Calculated properties

When K2NiF4-type dibarium stannate (+1% uniaxial strain along [110]) is calculated with r2SCAN, the median ħω of optical transitions is 8.960 eV, the E(ε) − E(0) is 0.680 meV per atom and the uniaxial normal stress (compression negative) is 1.576 GPa.
We ran PET-OMat-S (machine-learned potential) on monoclinic NbTiSn2Se8 (No. 12) and found that its GH is 17.55 GPa, its VRH-averaged elastic modulus E is 43.88 GPa, its VRH Poisson's ratio is 0.250, its longitudinal sound velocity vl (polycrystalline) is 3.158 km/s, its transverse elastic wave velocity in the polycrystal is 1.822 km/s and its θD from elastic constants is 202.2 K.
When rhombohedral TiGaF6 (No. 148) is calculated with SevenNet-0 (machine-learned potential), the second-order elastic constant C44 is 34.82 GPa, the VRH Poisson's ratio is 0.002, the longitudinal sound velocity vl (polycrystalline) is 3.987 km/s, the transverse elastic wave velocity in the polycrystal is 2.817 km/s and the θD from elastic constants is 374.9 K.
When rhombohedral NiCo4Ge2 (No. 166) (-0.75% biaxial strain in the (0001) plane) is calculated with PBEsol, the DOS within ~0.2 eV of EF is 1.023 states/eV per atom, the spin polarization P close to the Fermi level is -28.85 %, the highest spin magnetic moment among all atomic sites is 0.580 μ_B, the E(ε) − E(0) is 1.838 meV per atom and the average in-plane normal stress (+ tensile, − compressive) is -3.388 GPa.
We ran vdW-DF2 on Zn3InBiSe6 (R3) and found that its effective mass of electrons is 0.22 m0.
When monoclinic SrMg2PbTe4 (No. 10) is calculated with HSE06, the calculated minimum direct band gap is 1.902 eV.
When In4Te2SeS (R3m) is calculated with HSE06+D3(BJ), the mean atomic volume is 30 Å³ per atom.
We ran r2SCAN on cubic SbRuO3 (No. 221) and found that its mean atomic volume is 12 Å³ per atom.
When triclinic C4H8N10O8 (No. 2) (at 1 GPa) is calculated with LDA (remark: doubtful), the hole conductivity effective mass (directional harmonic mean) is 5.311 m0.
We ran PBEsol on orthorhombic InGa3PSb3 (No. 38) (remark: doubtful) and found that its 589 nm extinction coefficient is 1.637.
We ran MS-B86bl on monoclinic Ag2Nb2SeS5 (No. 8) and found that its DOS within ~0.2 eV of EF is 0.046 states/eV per atom.
We ran LDA (VWN) on MnCdS2 (P-4m2) (on the lattice of MnCoS2) and found that its DOS within ~0.2 eV of EF is 0.903 states/eV per atom, its mean Fermi speed is 2.304 10⁵ m/s, its spin polarization P close to the Fermi level is -30.25 % and its highest spin magnetic moment among all atomic sites is 3.055 μ_B.